Crystal  Symmetry  Theory  Remark  Enthalpy of formation [eV/atom]  experiment
TaTi4Nb4  Fmm2, No. 42  DFT-HSE06  -  0.09  -
NbCo3  Pmmn  TM  doubtful: it includes the strain energy of another functional's geometry  -0.12  NbCo3 (phase not stated): formation enthalpy -14.1 kcal/mol (298 K)
TaSiP  P4/nmm, No. 129  PET-OMat-S (machine-learned potential)  -  -0.62  -
CaTaNbRu3  I4/mmm, No. 139  DFT-r2SCAN  -  -0.29  -
InGaSeTe  P3m1, No. 156  r²SCAN+D3(BJ)-ATM  -  -0.47  -
SrMgHfPt2  I-4m2, No. 119  DFT-HSE06  doubtful: it includes the strain energy of another functional's geometry  -0.88  -
PtTa2Te5Se  Cm, No. 8  rVV10  -  -0.30  -
Ti4GaC2As  P-6m2, No. 187  SevenNet-0 (machine-learned potential)  -  -0.89  -